Simulation summary

| compound | system | method | remark | result |
|---|---|---|---|---|
| α-cristobalite SiO₂(101) with 4.9 Q³ silanols/nm² | Ni atom (in C3NiO3; bonded to 3 C, and to O of the surface) of the adsorbed product of the step Ni(CO)4 → Ni(CO)3* + CO, adsorbed at a surface density of 0.61 × 10¹⁴ per cm² | r2SCAN ΔSCF on r2SCAN+rVV10 geometries | not checked against measurements; the product may have lower forms; less sure for a transition metal in a compound | Ni 2p3/2 core-level shift with respect to Ni bound to 4 C atoms in gaseous Ni(CO)₄ -1.63 eV; initial-state contribution to the nickel 2p3/2 chemical shift from nickel with 4 bonded carbon neighbours in Ni(CO)₄ vapour -1.16 eV; Ni 2p3/2 final-state shift (screening part only) vs. Ni bonded to 4 C in Ni(CO)₄(g) -0.47 eV |
| bare NiSi(010), in the setting Pnma, whose b is the shortest axis | Ni atom (bonded to 4 C, and to Si and 2 Ni of the surface) of intact adsorbed Ni(CO)4, coverage 0.89 per nm² | PBEsol ΔSCF on r2SCAN+rVV10 geometries | its lab check passed, but had no case like this; the thin slab distorts; the surface is metastable, as it has a lower form; partly dissociated, with a bond stretched by over 18%; at best metastable, as a reacted form is lower; less sure for a transition metal in a compound | binding energy offset of the nickel 2p3/2 photoemission peak from the substrate's own peak 0.38 eV |
| uncovered (111) face of nickel | surface Ni atom (bonded to 9 Ni, and to N of the adsorbate; 0.1 Å above the adsorbate-free surface's top heavy atom) beside the adsorbed product of the step NH3 → NH2* + H* (NH3 dissociates at a bond to H), adsorbed at a surface density of 1.20 × 10¹⁴ per cm² | PBEsol ΔSCF on r2SCAN+rVV10 geometries | the product may have lower forms; about the mean of a spin-split line | binding energy offset of the nickel 2p3/2 photoemission peak from the substrate's own peak 0.17 eV |
| bare CoSi2(111), ending in a Si-Co-Si trilayer | Ni atom (bonded to 6 C, and to Si and Co of the surface) of intact adsorbed NiCp2, coverage 0.91 per nm² | PBEsol ΔSCF on r2SCAN+rVV10 geometries | not checked against measurements; partly dissociated, with a bond stretched by over 18%; less sure for a transition metal in a compound | XPS chemical shift of Ni 2p3/2 vs. Ni bonded to 4 C in Ni(CO)₄(g) (adsorbate-free surface work function added) -3.67 eV |